Within r2SCAN+rVV10, a neutral Sc monovacancy (V_Sc) in ScBi₃O₆ (P2₁/c, No. 14) (40-atom supercell) is found to have a total magnetic moment per cell of 1 Bohr magnetons and a maximum atom-resolved spin moment of 0.195 Bohr magnetons. A substitutional C impurity at the O site (C_O) (site 1 of 4) in CaGa₄O₇ (C2/c, No. 15) (substituted fraction x = 1/14) was studied in PBEsol, where its total magnetic moment per cell equals 2 Bohr magnetons and its maximum atom-resolved spin moment equals 1.012 Bohr magnetons. Within optB88-vdW, a substitutional Rh impurity at the Os site (Rh_Os) in Cs₂OsZnC₆N₆ (Fm3̄m, No. 225) (substituted fraction x = 1/4) is found to have a total magnetic moment per cell of 1 Bohr magnetons and a maximum atom-resolved spin moment of 0.563 Bohr magnetons. Within r²SCAN, a substitutional Cd impurity at the Tl site (Cd_Tl) (6-fold site) in Nb₂Tl₅S₄Cl₉ (Immm, No. 71) (substituted fraction x = 1/10) (remark: doubtful) is found to have a total magnetic moment per cell of 0.335 Bohr magnetons and a maximum atom-resolved spin moment of 0.023 Bohr magnetons. Within PBEsol, a neutral Te monovacancy (V_Te) (site 6 of 6) in BeHg₂Te₃ (P3m1, No. 156) (36-atom supercell) (remark: doubtful) is found to have a total magnetic moment per cell of 0.115 Bohr magnetons and a maximum atom-resolved spin moment of 0.020 Bohr magnetons. Within r²SCAN, neutral antisite Mo on the Te sublattice (Mo_Te) (site 3 of 4) in MoVTe₄ (P3̄m1, No. 164) (36-atom supercell) (remark: doubtful: the moment doesn't fit the electron count, so bands are partly filled on this k-mesh) is found to have a total magnetic moment per cell of 4.25 Bohr magnetons and a maximum atom-resolved spin moment of 1.944 Bohr magnetons. Within PBEsol, neutral antisite In on the Sb sublattice (In_Sb) (site 1 of 5) in In₆AlAs₂Sb₅ (Cm, No. 8) (42-atom supercell) (remark: doubtful: it relaxed to a cell whose proportions differ from the given one's by over 8%) is found to have a total magnetic moment per cell of 0.244 Bohr magnetons and a maximum atom-resolved spin moment of 0.032 Bohr magnetons. Within optB88-vdW, La substituting for Ta in Ba2BiTaO6 (R-3) (1 in 4) (remark: doubtful: the moment doesn't fit the electron count, so bands are partly filled on this k-mesh) is found to have a total magnetic moment per cell of 1.427 Bohr magnetons and a maximum atom-resolved spin moment of 0.122 Bohr magnetons. Ni substituting for Cr in Mg2InCr3S8 (R-3m) (1 in 6) was studied in PBEsol (remark: not the ground state; doubtful: the moment doesn't fit the electron count, so bands are partly filled on this k-mesh), where its total magnetic moment per cell equals 15.78 Bohr magnetons and its maximum atom-resolved spin moment equals 2.782 Bohr magnetons. Within LDA, neutral antisite Mg on the Si sublattice (Mg_Si) in a sheet of MgSnSi₂O₆ (30-atom supercell) is found to have a total magnetic moment per cell of 2 Bohr magnetons and a maximum atom-resolved spin moment of 0.213 Bohr magnetons. Mg substituting for Nb in rhombohedral KNbO3 (R3m) (25% Mg) was studied in OFR2, where its total magnetic moment per cell equals 3 Bohr magnetons and its maximum atom-resolved spin moment equals 0.669 Bohr magnetons. Within r²SCAN, a substitutional O impurity at the Br site (O_Br) in ordered Ca₂NBr₀.₅I₀.₅ (R3̄m, No. 166) (substituted fraction x = 1/4) (remark: doubtful: the moment doesn't fit the electron count, so bands are partly filled on this k-mesh) is found to have a total magnetic moment per cell of 0.799 Bohr magnetons and a maximum atom-resolved spin moment of 0.527 Bohr magnetons. Within BEEF-vdW, neutral antisite Li on the Sb sublattice (Li_Sb) in Rb₂Li₄SbBi (Pmm2, No. 25) (32-atom supercell) is found to have a total magnetic moment per cell of 2 Bohr magnetons and a maximum atom-resolved spin moment of 0.025 Bohr magnetons. Within PBEsol, LuTi₇Co₈ (Fd3̄m, No. 227) (widely separated impurity pair) (remark: doubtful) is found to have a total magnetic moment per cell of 10.09 Bohr magnetons. Within TASK, a substitutional Ta impurity at the Pt site (Ta_Pt) in pyrite-type PtN₂ (substituted fraction x = 1/8) is found to have a total magnetic moment per cell of 1 Bohr magnetons and a maximum atom-resolved spin moment of 0.668 Bohr magnetons. Within r²SCAN, a substitutional As impurity at the O site (As_O) (site 7 of 7) in Zn₃Mo₂O₉ (P2₁/m, No. 11) (substituted fraction x = 1/18) is found to have a total magnetic moment per cell of 1 Bohr magnetons and a maximum atom-resolved spin moment of 0.369 Bohr magnetons. A neutral Ge monovacancy (V_Ge) (next to 4 Si) in SnSi₂Ge₃ (P6₃mc, No. 186) (36-atom supercell) was studied in PBEsol (remark: doubtful), where its total magnetic moment per cell equals 0.250 Bohr magnetons and its maximum atom-resolved spin moment equals 0.041 Bohr magnetons. A substitutional Hf impurity at the Ga site (Hf_Ga) in wurtzite GaAs (P6₃mc, No. 186) (4.17% Hf-doped) was studied in HISS (remark: doubtful), where its total magnetic moment per cell equals 1 Bohr magnetons and its maximum atom-resolved spin moment equals 0.035 Bohr magnetons. A substitutional Hf impurity at the Ti site (Hf_Ti) (13-fold site) in Ti₄Rh₃Co (P4/mmm, No. 123) (substituted fraction x = 1/16) was studied in r²SCAN (remark: doubtful), where its total magnetic moment per cell equals 1.988 Bohr magnetons. Within r2SCAN+rVV10, a neutral native Co interstitial (Coᵢ) in CaCoF₅ (C2/c, No. 15) (28-atom supercell) (remark: not the ground state) is found to have a total magnetic moment per cell of 17 Bohr magnetons and a maximum atom-resolved spin moment of 3.063 Bohr magnetons. Within r2SCAN+rVV10, a substitutional Pb impurity at the Al site (Pb_Al) in ordered Sc₀.₂₅In₀.₂₅Al₀.₅N (C2/m, No. 12) (substituted fraction x = 1/8) is found to have a total magnetic moment per cell of 0.998 Bohr magnetons and a maximum atom-resolved spin moment of 0.189 Bohr magnetons. Within r2SCAN+rVV10, Mn substituting for Co (next to 2 Si and 6 V) in VCoSi (R-3m) (12.5% Mn) (remark: doubtful: the moment doesn't fit the electron count, so bands are partly filled on this k-mesh) is found to have a total magnetic moment per cell of 1.255 Bohr magnetons and a maximum atom-resolved spin moment of 0.374 Bohr magnetons. A substitutional Ge impurity at the Si site (Ge_Si) (5-fold site) in La₂VIr₄Si₃ (P4̄m2, No. 115) (substituted fraction x = 1/9) was studied in HISS (remark: doubtful), where its total magnetic moment per cell equals 5.225 Bohr magnetons. A substitutional Nb impurity at the Lu site (Nb_Lu) in M'-LuTaO₄ (substituted fraction x = 1/4) was studied in PBEsol (remark: doubtful: it relaxed to a cell whose proportions differ from the given one's by over 8%), where its total magnetic moment per cell equals 1.999 Bohr magnetons and its maximum atom-resolved spin moment equals 1.213 Bohr magnetons. Within PBEsol, a neutral Te vacancy in SrTeO4 (I41/a) (24-atom cell) (remark: doubtful: it relaxed to a cell whose proportions differ from the given one's by over 8%) is found to have a total magnetic moment per cell of 6 Bohr magnetons and a maximum atom-resolved spin moment of 1.257 Bohr magnetons. P substituting for O in ilmenite-type MgGeO3 (R-3) (1 in 24) was studied in optB86b-vdW, where its total magnetic moment per cell equals 0.999 Bohr magnetons and its maximum atom-resolved spin moment equals 0.354 Bohr magnetons. Within rVV10, a neutral Br monovacancy (V_Br) in HgC₄N₂H₄Br₂ (C2/m, No. 12) (26-atom supercell) is found to have a total magnetic moment per cell of 0.928 Bohr magnetons and a maximum atom-resolved spin moment of 0.242 Bohr magnetons. A substitutional Cd impurity at the Nb site (Cd_Nb) in Sr₂AlNbO₆ (Fm3̄m, No. 225) (substituted fraction x = 1/4) was studied in WC (remark: doubtful: the moment doesn't fit the electron count, so bands are partly filled on this k-mesh), where its total magnetic moment per cell equals 2.747 Bohr magnetons and its maximum atom-resolved spin moment equals 0.247 Bohr magnetons. Au substituting for Al in chalcopyrite CuAlS2 (I-42d) (1 in 8) was studied in vdW-DF-cx (remark: doubtful), where its total magnetic moment per cell equals 0.001 Bohr magnetons. A substitutional Ge impurity at the vanadium site (Ge_V) in Cu₃V₂O₈ (P1̄, No. 2) (substituted fraction x = 1/4) was studied in HSE06 (remark: doubtful: two programs disagree under PBEsol), where its total magnetic moment per cell equals 5 Bohr magnetons. A neutral interstitial Li atom (Liᵢ) in CaInGaF₆ (P312, No. 149) (27-atom supercell) was studied in PBEsol, where its total magnetic moment per cell equals 1 Bohr magnetons and its maximum atom-resolved spin moment equals 0.125 Bohr magnetons. A substitutional Pd impurity at the Cu site (Pd_Cu) in MgCu₂SiS₄ (Pmn2₁, No. 31) (substituted fraction x = 1/8) was studied in r²SCAN, where its total magnetic moment per cell equals 1 Bohr magnetons and its maximum atom-resolved spin moment equals 0.430 Bohr magnetons.